Calculated properties

formula	case	theory	remark	result
3-atom Fe cluster on clean TiSi2(001) in the C54 structure	lowest energy found, reactions with the surface allowed	RPBE	the same calculation in r2SCAN+rVV10 missed its lab check; may include a change of the surface itself; it reacts with the surface, and a lower structure may well be missing; its magnetic state differs between methods; the thin slab distorts; the surface is metastable, as it has a lower form	average adatom–adatom binding energy per atom of the cluster, isolated-adatom reference (positive = attractive) 0.14 eV; formation energy per atom relative to the bulk metal -0.29 eV; E_b = (E_slab + n E_atom − E_cluster/slab)/n 4.56 eV
6-atom zinc cluster on oxygen-covered W(110) (1/2 monolayer, three-fold hollows, 2×1)	most stable cluster geometry obtained, surface reaction not included	r²SCAN+rVV10	this method missed its lab check; a larger cell may hold a lower, longer shape; the flat form isn't level	average adatom–adatom binding energy per atom of the cluster, isolated-adatom reference (positive = attractive) 0.26 eV; energy cost of splitting off one atom as an isolated adatom 0.33 eV; formation energy per atom relative to the bulk metal 0.30 eV; E_b = (E_slab + n E_atom − E_cluster/slab)/n 1.38 eV; binding energy relative to separate adsorbed clusters of 4 and 2 atoms (positive if bound) 0.43 eV; binding energy relative to separate adsorbed clusters of 3 and 3 atoms (positive if bound) -0.07 eV
a 2-atom Nb cluster on bare wurtzite ZnO(10-10)	lowest form found, unreacted with the surface	HSE06+D3(BJ)//r²SCAN+rVV10	the same calculation in r2SCAN+rVV10 missed its lab check; rests on an intact structure that is metastable against reacting with the surface; the program warned about an electronic state	average adatom–adatom binding energy per atom of the cluster, isolated-adatom reference (positive = attractive) 0.99 eV; energy cost of splitting off one atom as an isolated adatom 1.98 eV; E_b = (E_slab + n E_atom − E_cluster/slab)/n 4.28 eV
a 6-atom Re cluster on hydroxylated α-Al2O3(0001), with 15.3 bridging OH per nm²	lowest form found, unreacted with the surface	PBEsol	the same calculation in r2SCAN+rVV10 missed its lab check; rests on an intact structure that is metastable against reacting with the surface	average adatom–adatom binding energy per atom of the cluster, isolated-adatom reference (positive = attractive) 4.73 eV; energy cost of splitting off one atom as an isolated adatom 7.22 eV; formation energy per atom relative to the bulk metal 3.39 eV; E_b = (E_slab + n E_atom − E_cluster/slab)/n 5.40 eV; binding energy relative to separate adsorbed clusters of 4 and 2 atoms (positive if bound) 8.14 eV; binding energy relative to separate adsorbed clusters of 3 and 3 atoms (positive if bound) 8.76 eV
6-atom niobium cluster on the (111) surface of rhodium	most stable cluster geometry obtained, surface reaction not included	r²SCAN+rVV10	this method missed its lab check; the slab's magnetism may be an artefact	average adatom–adatom binding energy per atom of the cluster, isolated-adatom reference (positive = attractive) -0.25 eV; formation energy per atom relative to the bulk metal 0.18 eV; E_b = (E_slab + n E_atom − E_cluster/slab)/n 6.58 eV; binding energy relative to separate adsorbed clusters of 4 and 2 atoms (positive if bound) 0.10 eV; binding energy relative to separate adsorbed clusters of 3 and 3 atoms (positive if bound) 0.01 eV
cluster of 6 Ta atoms on the bare GaN(10-10) surface	most stable cluster geometry obtained, surface reaction not included	HSE06+D3(BJ)//r²SCAN+rVV10	the same calculation in r2SCAN+rVV10 missed its lab check; the intact adatom is only metastable; a larger cell may hold a lower, longer shape; rests on an intact structure that is metastable against reacting with the surface; the flat form isn't level	average adatom–adatom binding energy per atom of the cluster, isolated-adatom reference (positive = attractive) 0.51 eV
Mo_2 cluster on 1L-MoTe2	most stable cluster geometry obtained, surface reaction not included	r²SCAN+rVV10	this method missed its lab check; an atom lies within the surface; the cluster lies on the sheet's other side; rests on an intact structure that is metastable against reacting with the surface	average adatom–adatom binding energy per atom of the cluster, isolated-adatom reference (positive = attractive) -1.11 eV; energy cost of splitting off one atom as an isolated adatom -2.21 eV
1T-PtSe2-monolayer-supported Au4 cluster	most stable cluster geometry obtained, surface reaction not included	PBEsol	the same calculation in r2SCAN+rVV10 missed its lab check	average adatom–adatom binding energy per atom of the cluster, isolated-adatom reference (positive = attractive) 0.72 eV; energy cost of splitting off one atom as an isolated adatom 0.97 eV; formation energy per atom relative to the bulk metal 1.31 eV; E_b = (E_slab + n E_atom − E_cluster/slab)/n 2.42 eV; binding energy relative to separate adsorbed clusters of 2 and 2 atoms (positive if bound) 1.31 eV